DFT results

crystal & symmetry & case & functional & result \\
\hline
tetragonal RuNiAl$_2$ & P4/mmm & -1.5% uniaxial strain along [100] & PET-OMat-S (machine-learned potential) & strain-induced change in total energy 1.824 meV/atom; uniaxial stress (tension positive) -2.996 GPa \\
monoclinic CaFeSi$_2$O$_6$ & C2/c & -0.75% uniaxial strain along [001] & PET-OMat-S (machine-learned potential) & strain-induced change in total energy 0.254 meV/atom; uniaxial stress (tension positive) -0.921 GPa \\
rock-salt LaAs & - & -3% biaxial strain in the (001) plane, other dimensions held & r2SCAN & strain-induced change in total energy 34.47 meV/atom; average in-plane normal stress (+ tensile, − compressive) -6.686 GPa \\
GaN & - & +4.5% shear strain between [1-100] and [0001] & GFN1-xTB (tight binding) & strain-induced change in total energy 3.454 meV/atom; τ$_{shear}$ 1.893 GPa \\